Simulation summary

Crystal	Symmetry	System	Method	Remark	Result	measured
InRb2CsBr4	P2/m	+1.2% uniaxial strain along [010]	r²SCAN	-	mean electronic relative permittivity 2.895; long-wavelength refractive index (mean over directions) 1.702	-
Ba4Te3O	Pm-3m	-	PBEsol	doubtful	mean electronic relative permittivity 6.201; long-wavelength refractive index (mean over directions) 2.490	-
Rb2SrSnPbSe4	Cm	-	r²SCAN	doubtful	mean electronic relative permittivity 5.791; long-wavelength refractive index (mean over directions) 2.406	-
Cd3MgSeTe3	Pmm2	-	PBEsol	doubtful	mean electronic relative permittivity 7.788; long-wavelength refractive index (mean over directions) 2.791	-
AlCd2AgSe4	I-42m	-	PBEsol	doubtful	mean electronic relative permittivity 7.706; mean lattice thermal conductivity at 300 K 2.323 W/(m K); lattice thermal conductivity across the c axis at 300 K 2.360 W/(m K); lattice thermal conductivity along the c axis at 300 K 2.249 W/(m K); mean lattice thermal conductivity at 300 K with a single isotope of each element 2.336 W/(m K); long-wavelength refractive index (mean over directions) 2.776	-
BeSiN2	I-42d	-	PBEsol	-	mean electronic relative permittivity 4.443; long-wavelength refractive index (mean over directions) 2.108; birefringence (extraordinary less ordinary index) -0.041	-
MgCaLi2Cl6	R3	-	r²SCAN	-	mean electronic relative permittivity 2.785; long-wavelength refractive index (mean over directions) 1.669; birefringence (extraordinary less ordinary index) 0.000	-
Zn2SiO4-III	-	+1% biaxial strain in the (010) plane, other dimensions held	r²SCAN+D3(BJ)-ATM	-	mean electronic relative permittivity 2.984; long-wavelength refractive index (mean over directions) 1.727	unstrained Zn2SiO4 (willemite, R-3): refractive index = 1.69 (at 589 nm, single value)
Zn3PbS4	I-42m	-	r²SCAN	-	mean electronic relative permittivity 6.126; long-wavelength refractive index (mean over directions) 2.475	-
Au2Ga2SeS3	Cm	-	PBEsol	-	mean electronic relative permittivity 7.328; long-wavelength refractive index (mean over directions) 2.707	-
SiO2	P6_322	-	LDA	-	mean electronic relative permittivity 2.169; long-wavelength refractive index (mean over directions) 1.473; birefringence (extraordinary less ordinary index) 0.005	SiO2 (amorphous): electronic permittivity = 2.098 (extrapolated from visible refractive index, refractive index dispersion); SiO2 (phase not stated): refractive index = 1.54 (powder, filler pigment); SiO2 (quartz, P3121): size of the birefringence = 0.009 (amethyst quartz)
Zr2CaBaO6	Imm2	-	HLE16	-	mean electronic relative permittivity 4.390; long-wavelength refractive index (mean over directions) 2.095	-
Ca3AsFBr2	P4/mmm	-	PBEsol+D3(BJ)	-	mean electronic relative permittivity 4.701; long-wavelength refractive index (mean over directions) 2.168; birefringence (extraordinary less ordinary index) 0.144	-
Ga2Sc4Ca4O13	I-42m	-	r²SCAN	-	mean electronic relative permittivity 2.963; long-wavelength refractive index (mean over directions) 1.721; birefringence (extraordinary less ordinary index) -0.003	-
Li2HgSiTe4	I-42m	-	PBEsol	doubtful	mean electronic relative permittivity 8.950; long-wavelength refractive index (mean over directions) 2.992	-
HfSi5C6	R3	-3% biaxial strain in the (0001) plane	r²SCAN+D3(BJ)	-	mean electronic relative permittivity 7.879; long-wavelength refractive index (mean over directions) 2.807; birefringence (extraordinary less ordinary index) 0.083	-
AlGaB2P4	Amm2	-	PBEsol	doubtful	mean electronic relative permittivity 10.77; long-wavelength refractive index (mean over directions) 3.282	-
RhNaRb2Br6	P-3m1	-	LDA	-	mean electronic relative permittivity 3.810; long-wavelength refractive index (mean over directions) 1.952	-
Cd7CaO8	P3m1	-	r²SCAN	doubtful	mean electronic relative permittivity 5.392; long-wavelength refractive index (mean over directions) 2.322	-
In4Ca2S7O	R3m	-	r²SCAN	-	mean electronic relative permittivity 5.413; long-wavelength refractive index (mean over directions) 2.327	-
PdSrO3	P6_3mc	-	PBEsol	-	mean electronic relative permittivity 5.675; long-wavelength refractive index (mean over directions) 2.382	-
MgCd3S2Te2	Fmm2	-	PBEsol	doubtful	mean electronic relative permittivity 6.987; long-wavelength refractive index (mean over directions) 2.643	-
Rb2TeBr6	I4/m	-	r²SCAN+D3(BJ)-ATM	-	mean electronic relative permittivity 3.735; long-wavelength refractive index (mean over directions) 1.933; birefringence (extraordinary less ordinary index) -0.008	-
Li5NaBr2I4	Cmmm	-	PBEsol	-	mean electronic relative permittivity 3.931; long-wavelength refractive index (mean over directions) 1.983	-